[GGA-PBEsol] bcc molybdenum, migration of the Cu_Mo–v_Mo pair, path: the lowest for long-range travel (remark: this method missed its lab check): lowest eigenvalue of the saddle-point elastic dipole tensor relative to the orientation-averaged ground state (positive for lattice expansion) = -4.7 eV, second-largest eigenvalue of the migration dipole tensor P_sad − ⟨P_gs⟩, ground state averaged over its orientations, positive sign for dilation = 0.3 eV, highest principal value of the activation elastic dipole tensor (saddle point minus orientation-averaged ground state, positive for expansion) = 1.7 eV
[GGA-PBEsol] rutile cell of 12 TiO2 formula units with 2 Ti replaced with Al and 1 O atom removed, lowest arrangement found, stress-free, space group Pm, the ideal rutile cell's axes a ≤ b, single domain at 0 K and fixed strain (remark: the same calculation in r2SCAN+rVV10 missed its lab check; a very soft mode makes the permittivity uncertain along one axis; the cell is polar, so this may be a frozen ferroelectric's response; undoped rutile TiO2 comes out much too soft): average static dielectric constant = 185, static dielectric constant along a = 84.5, ε_b(0) = 84.5, c-axis static dielectric constant = 387
[r²SCAN] InSb (indium(III) antimonide) in F-43m, no. 216, γ-line for a rigid shift of 1/2[1-10] on the (111) plane, on the shuffle plane, 3% out-of-plane compression, constant-stress work term included: magnitude of the slip vector = 4.635 Å
[r²SCAN] GaAs in F-43m, ordered alloy with B on 1 of 8 Ga sites, neutral Ga7BAs8 cell of symmetry F-43m, in tension along [111], other stresses relaxed: B-As bond length (most elongated bond of this type) under a tensile strain of 10% = 2.934 Å
[GGA-PBEsol] polar orthorhombic (Pca21) HfO2 with Ga on 12.5% of the cation sites and Ta on 12.5% of the cation sites, stress-free, one quasi-random Hf24Ga4Ta4O64 cell, uniform polarization reversal with oxygen crossing the cation planes, through Pbcm (remark: the same calculation in r2SCAN+rVV10 missed its lab check; real films switch at far lower fields): intrinsic coercive field for forward switching, from the steepest slope of the energy path = 14.9 MV/cm, homogeneous-switching coercive field from the path's steepest slope, backward = 14.4 MV/cm
[r²SCAN + Boltzmann transport with electron-phonon scattering] δ-dinickel silicide, cell setting with b < a < c (remark: this method missed its lab check on Hall coefficients for a constant mean free path): weak-field ordinary Hall coefficient at 295 K with the magnetic field along the a axis = 0.313 ×10⁻¹⁰ m³/C, ordinary Hall coefficient R_0 at 295 K in a weak field parallel to b (negative for electron-like carriers) = -2.03 ×10⁻¹⁰ m³/C, R_H (ordinary, B → 0, B ∥ c, T = 295 K, negative if electron-like) = 2.95 ×10⁻¹⁰ m³/C, ordinary ⟨R_H⟩ (295 K, B → 0, orientation average) = 0.409 ×10⁻¹⁰ m³/C, 295 K Hall mobility calculated from directional means (phonon scattering only) = 2.3 cm²/Vs
[r²SCAN with a full core hole] amorphous In-Ga-Zn oxide (In:Ga:Zn = 4:1:1), O atom (of a hydroxyl; neighbours Zn at 2.05 Å (which has 4 O), In at 2.16 Å (6 O), In at 2.16 Å (6 O); H at 1.015 Å; 1.01 Å from the defect) at interstitial H (charge +1; as a hydroxyl; nearest metals Zn at 2.2 Å, Zn at 2.3 Å, In at 2.7 Å, In at 2.7 Å and In at 2.8 Å), 1 eV broadening, energy scale calibrated to ZnO's measured peak (remark: not checked against measurements; a learned potential made the glass; includes a lasting rearrangement of the glass): O K-edge absorption cross section at the 1st of 2 peaks = 1.10 Mb, O K-edge XANES peak height (absolute cross section, 2nd of 2 peaks) = 1.54 Mb
[HISS] Si4O5N2 on (001) silicon, Si dangling bond (backed by three Si, a model of the Pb1 centre) with B in place of the Si near the interface, Si side of interface 2, d = 1.1 Å (remark: one site in one model; not checked against measurements): passivation reaction energy (negative if exothermic) exchanging atoms with α-rhombohedral B and Si (Fermi level at mid-gap of Si) = 0.18 eV
[RPBE on r²SCAN geometries] CuZn in Pm-3m, slip by [001] on (100) (remark: not checked against measurements): γ_usf with in-plane atomic positions held fixed and relaxation along the plane normal = 876 mJ/m²
[HSE] β-trisilicon tetranitride, v_Si defect, charge -1, spin 1/2, about C1 symmetry, nucleus: N with 3 Si at 1.74 to 1.75 Å, 2.59 Å from the atom with the most spin: l = 1 component of the spin population in the atom's PAW sphere = 0.066 electrons
[LAK on r²SCAN geometries] amorphous InGaZnO4, O atom (bonded to 1 Ga and 3 Zn at 1.84 to 2.22 Å), defect-free, quenched sample 5 (remark: such values missed their lab check; a learned potential made the glass): ¹⁷O C_Q = -2.21 MHz
[scalar-relativistic LDA] an isolated pair of neutral V atoms, lowest electronic state found, head-on collision, by centre-of-mass energy (remark: not checked against measurements): apsis of the collision at 1000 eV = 0.4986 Å, apsis of the collision at 3000 eV = 0.3339 Å
[B2GP-PLYP-D3(BJ)//ωB97X-D3(BJ)] the gas-phase dissociative ionization e⁻ + BHMeCl → BHMe + Cl⁺ + 2 e⁻ (remark: not checked against measurements): minimum energy thermochemically required for the reaction at 0 K = 18.16 eV
[GGA-PBEsol] Ru (ruthenium metal) in P6_3/mmc, no. 194, Cl atom adsorption on the (0001) surface, unreconstructed vicinal (01-19) surface with alternating A and B steps, mean terrace width 10.5 Å, Cl in an hcp site at the close-packed B step (triangular microfacet), bound to 1 step-edge and 2 terrace Ru atoms, one Cl per 8.1 Å of step length: Δz above the unrelaxed step-edge atoms = 1.82 Å, Δx from the unrelaxed step edge (+x towards the lower terrace) = -1.49 Å, nearest Cl–Ru separation = 2.42 Å
[PBE0-D3(BJ)] gas-phase reaction Ti(NMe2)3(NC4H8) → Ti(NMe2)3 + NC4H8, NC4H8: pyrrolidino: interatomic distance from titanium to the nitrogen atom of the leaving ligand in the reactant = 1.904 Å, sum of Wiberg-Mayer bond orders to the leaving ligand = 0.95, relaxed force constant of the breaking bond = 296 N/m, net charge on the dissociating ligand in the undissociated reactant from Bader analysis = -0.53 e, electronic dissociation energy to unrelaxed fragments = 365 kJ mol⁻¹
[PBEsol ΔSCF on r²SCAN+rVV10 geometries] amorphous SiO2 surface at a coverage of 4.1 OH per nm², surface O atom (bonded to Si, and to Mg of the adsorbate; 2.0 Å below the adsorbate-free surface's top heavy atom) beside the adsorbed product of the step O-H* + O-Mg(C5H5)* → (O)2Mg* + CpH (earlier: MgCp2 binds at O-H and loses Cp as CpH), surface coverage 0.69 nm⁻² (remark: its lab check passed, but had no case like this; one small patch, and a learned potential made the glass; the surface is metastable, as it has a lower form; the product may have lower forms): BE(O 1s) relative to E_vac of the surface prior to adsorption (single-line experimental calibration) = 535.99 eV, oxygen 1s core-electron binding energy shift (ΔCEBE) from the same level in the substrate = -2.17 eV